crystal, symmetry, system, functional, calculated Eg (direct) [eV], measured
carbon, "Ia-3, #206", +1.2% biaxial strain in the (110) plane, SCC-DFTB (tight binding), 4.094, "unstrained C (diamond, Fd-3m): smallest direct gap = 7.3 eV"